orthorhombic AgAu2Zn (space group Immm, No. 71)
functional: r2SCAN meta-GGA
unscreened Drude ħω_p: 8.19 eV
minimum Drude plasma frequency over polarization directions: 7.92 eV
Q_LSP (−ε′/ε″) at 633 nm: 2.1
solar absorptance αs (opaque): 20 %
visible transmittance T_vis at a film thickness of 10 nm: 40 %
bandwidth of hyperbolic dispersion: 0.00 eV

U2ScB6C3 (space group P6/mmm)
functional: r2SCAN meta-GGA
unscreened Drude ħω_p: 2.20 eV
minimum Drude plasma frequency over polarization directions: 1.86 eV
solar absorptance αs (opaque): 48 %
visible transmittance T_vis at a film thickness of 10 nm: 29 %
avg. Im ε_inter for λ from 800 to 2500 nm: 33

tetragonal Sc2BC2 (space group I4/mmm, No. 139)
functional: r2SCAN meta-GGA
unscreened Drude ħω_p: 3.85 eV
minimum Drude plasma frequency over polarization directions: 2.94 eV
energy of the lowest-lying plasmon: 4.64 eV
energy width of the transparent range above the plasmon: 0.00 eV
solar absorptance αs (opaque): 59 %
visible transmittance T_vis at a film thickness of 10 nm: 42 %

tetragonal ScMg2Rh4In (space group P4/mmm, No. 123)
functional: r2SCAN meta-GGA
unscreened Drude ħω_p: 5.02 eV
minimum Drude plasma frequency over polarization directions: 4.78 eV
energy of the lowest-lying plasmon: 14.39 eV
Q_LSP (−ε′/ε″) at 633 nm: 0.09
solar absorptance αs (opaque): 42 %
visible transmittance T_vis at a film thickness of 10 nm: 26 %